{"compound": "tungsten molybdenum carbide (WMoC2)", "space_group": "P-6m2, No. 187", "system": "(11-20) surface plane, 7.2-Å-thick slab", "method": "BLYP", "remark": "doubtful: it includes the strain energy of another functional's geometry", "surface energy [J/m2]": 3.0}
{"compound": "In2GaSe2S", "space_group": "Cm, No. 8", "system": "2D sheet, layer count 1", "method": "PBE+D3(BJ)", "remark": "doubtful", "electron affinity (EA) [eV]": 4.2}
{"compound": "indium antimonide-I(1 1 0) slab", "system": "4.6-Å-thick slab", "method": "GGA-PBEsol", "electron affinity (EA) [eV]": 3.8, "measured": "electron affinity 4.59 eV (single crystal, (110) face, photoelectric threshold minus gap)"}
{"compound": "Nb-Ru-Co compound Nb2Ru3Co3", "space_group": "P-4m2, No. 115", "system": "Au at the Ru position (next to 4 Co, 4 Nb and 4 Ru), 16.7% Au-doped", "method": "r²SCAN", "density of electronic states g(E) within roughly 0.4 eV on either side of the Fermi level [states/eV per atom]": 0.907}
{"compound": "tin beryllium sulfide (SnBeS2)", "space_group": "Cm, No. 8", "system": "2D sheet, layer count 1", "method": "DFT-LDA", "remark": "doubtful", "ionisation energy [eV]": 6.1}
{"compound": "As4Te3Se3", "system": "sheet", "method": "RPBE+D3", "remark": "doubtful: it includes the strain energy of another functional's geometry", "mixing energy relative to isostructural As2Se3 and As2Te3 sheets [meV per atom]": 4.409}
{"compound": "Rb3KH2F2", "space_group": "I4/mmm, No. 139", "system": "neutral Rb vacancy (next to 4 F and 2 H), cell size N_atoms = 32", "method": "r²SCAN", "remark": "doubtful: the moment doesn't fit the electron count, so bands are partly filled on this k-mesh", "theoretical max. energy gap near EF [eV]": 4.052, "theoretical HOMO-LUMO gap [eV]": 0.000}
{"compound": "ZnSiN2", "space_group": "R3m", "method": "PBE0@PBE", "theoretical band gap Eg [eV]": 2.7}
{"compound": "yttrium protactinium oxide (YPaO4)", "space_group": "I41/amd, No. 141", "method": "GGA-PBEsol", "E_form [eV atom⁻¹]": -3.8}
{"compound": "GeSi3", "space_group": "Amm2, No. 38", "system": "ε_biaxial = +0.75%, strain plane (11-20)", "method": "HSE06@PBE", "theoretical max. energy gap near EF [eV]": 0.852, "theoretical HOMO-LUMO gap [eV]": 0.852}
{"compound": "TaNbAsP", "space_group": "Imm2", "system": "neutral Ta vacancy, 36-atom cell", "method": "PW91", "density of electronic states g(E) within roughly 0.4 eV on either side of the Fermi level [states/eV per atom]": 0.419}
{"compound": "HfTaS2Te2", "space_group": "P2/m, No. 10", "method": "r2SCAN+rVV10", "remark": "doubtful: it includes the strain energy of another functional's geometry", "E_form [eV atom⁻¹]": -1.1}
{"compound": "MnMoN2", "space_group": "P63/mmc", "system": "(11-20) surface, 4.2 Å film", "method": "DFT-LDA", "remark": "doubtful", "maximum local spin moment [μB]": 0.383}
{"compound": "Ti2Ag", "space_group": "I4/mmm", "system": "(110) surface, 12.1 Å film", "method": "DFT-LDA", "mean nearest-neighbour distance [angstrom]": 2.731, "geometric slab thickness excluding atomic radii [angstrom]": 9.916, "separation of the closest pair of atoms [angstrom]": 2.675}
{"compound": "In-Au-Ni-Sn compound InAuNiSn", "space_group": "P3m1, No. 156", "method": "MACE-MPA-0 (machine-learned potential)", "modulus of rigidity (Hill average) [GPa]": 30.34, "Young's modulus (Voigt–Reuss–Hill average) [GPa]": 81.14, "second-order elastic constant C11 [GPa]": 113.0, "second-order elastic constant C12 [GPa]": 67.06, "second-order elastic constant C13 [GPa]": 57.84, "second-order elastic constant C33 [GPa]": 162.6}
{"compound": "trimanganese silicide (Mn3Si)", "space_group": "Fm-3m, No. 225", "system": "(1 1 0) surface plane, 8.0-Å-thick slab", "method": "GGA-PBE", "mean nearest-neighbour distance [angstrom]": 2.424, "geometric slab thickness excluding atomic radii [angstrom]": 6.078, "separation of the closest pair of atoms [angstrom]": 2.402}
{"compound": "tin carbide (SnC)", "space_group": "P63mc, No. 186", "system": "neutral Sn vacancy (site 1 of 3), 36-atom supercell, Sn-rich conditions", "method": "r²SCAN", "remark": "doubtful", "defect formation energy [eV]": 6.0}
{"compound": "Ag-Cu-Sn compound Ag2CuSn", "space_group": "P21/m, No. 11", "system": "(0 1 0) surface plane, 9.1-Å-thick slab", "method": "PET-MAD-S 1.6 (machine-learned potential)", "surface energy [J/m2]": 0.8}
{"compound": "hafnium tantalum niobium carbide (HfTa2Nb2C5)", "space_group": "Cm, No. 8", "system": "N at the C position (next to 3 Nb and 3 Ta), substituted fraction x = 1/15", "method": "r²SCAN", "density of electronic states g(E) within roughly 0.4 eV on either side of the Fermi level [states/eV per atom]": 0.289}
{"compound": "tellurium (Te)", "space_group": "Pm-3m, No. 221", "system": "(0 0 1) surface plane, 12.8-Å-thick slab", "method": "DFT-LDA", "electron work function [eV]": 5.0, "measured": "Te (P3121): work function 4.7 eV (polycrystal, preferred literature value)"}
{"compound": "TaNb5As3P3", "space_group": "C2", "system": "S substituting for P (next to 6 Nb), 1 in 9", "method": "GGA-PBEsol", "a [angstrom]": 4.776, "lattice parameter b [angstrom]": 11.48, "lattice parameter c [angstrom]": 7.526, "average nearest-neighbor distance at the 6-coordinate dopant site [angstrom]": 2.537, "change in average atomic volume [%]": -0.077}
{"compound": "AlBN2", "space_group": "P3m1, No. 156", "method": "GGA-PBE", "cell volume per atom [Å^3/atom]": 8}
{"compound": "rhodium cadmium germanide (Rh2CdGe3)", "space_group": "Fmm2, No. 42", "method": "DFT-LDA", "E_form [eV atom⁻¹]": -0.3}
{"compound": "barium titanium tin oxide (Ba2TiSnO6)", "space_group": "Fm-3m, No. 225", "method": "vdW-DF2", "cell volume per atom [Å^3/atom]": 15}